{"formula": "B1 lanthanum monotelluride", "xc": "r²SCAN, harmonic", "r2SCAN-calculated lowest optical vibrational frequency at Γ (minus sign for imaginary modes) [cm⁻¹]": 148, "highest Γ-point phonon frequency without LO-TO splitting (r2SCAN) [cm⁻¹]": 148, "lowest r2SCAN vibrational frequency among modes that double the unit cell (negative for an imaginary mode) [cm⁻¹]": 47, "most negative vibrational frequency with the r2SCAN meta-GGA (0 if all frequencies are real) [cm⁻¹]": 0, "max. phonon freq. (r2SCAN) [cm⁻¹]": 148, "mode-averaged phonon frequency ω_avg from the r2SCAN meta-GGA [cm⁻¹]": 98}
{"formula": "LuHTe", "sg": "#187", "xc": "r²SCAN+rVV10", "formation energy per atom [eV per atom]": -1.23}
{"formula": "W2CoB2", "sg": "P4/mbm", "xc": "DFT (r2SCAN)", "crystallographic density Dx [g/cm^3]": 14.52, "E_compound − E_competing phases [meV/atom]": 102, "E_coh per atom [eV per atom]": 6.93, "electronic DOS g(EF) [per eV per atom]": 0.52}
{"formula": "MnNi3CuGa intermetallic", "sg": "#5", "xc": "DFT (r2SCAN)", "magnetization M [μB/atom]": 0.86}
{"formula": "lunar caustic (AgNO3)", "sg": "#62", "xc": "DFT (r2SCAN)", "crystallographic density Dx [g/cm^3]": 4.37, "E_compound − E_competing phases [meV/atom]": 38, "E_coh per atom [eV per atom]": 3.50, "experiment": "AgNO3 (Pbca): density = 4.35 g/cm³ (298 K)"}
{"formula": "vacancy-ordered double perovskite cesium palladium(IV) bromide", "sg": "#225", "xc": "optB86b-vdW", "formation energy per atom [eV per atom]": -1.08}
{"formula": "Li2GaMoO4", "sg": "P2/c", "xc": "r²SCAN+U", "magnetization M [μB/atom]": 0.00}
{"formula": "lithium nickel nitride (Li3NiN)", "sg": "#221", "xc": "DFT-PBEsol", "V/N [Å^3/atom]": 10.9}